Calculated properties

With r2SCAN ΔSCF on r2SCAN+rVV10 geometries, we obtain for a surface Hf atom (bonded to 6 O, and to O of the adsorbate; 3.2 Å below the adsorbate-free surface's top heavy atom) beside intact adsorbed acetylacetone (enol) on amorphous HfO$_{2}$ with a surface OH density of 6.7 nm⁻² (at a coverage of 0.84/nm²) (remark: its lab check passed, but had no case like this; one small patch, and a learned potential made the glass; less sure for a transition metal in a compound) a core-level Hf 4f7/2 binding-energy shift (relative to the substrate's own line) of 0.32 eV, an initial-state part of the Hf 4f7/2 shift (relative to the substrate's own line) of 0.24 eV and a final-state (screening) part of the Hf 4f7/2 shift (relative to the substrate's own line) of 0.08 eV.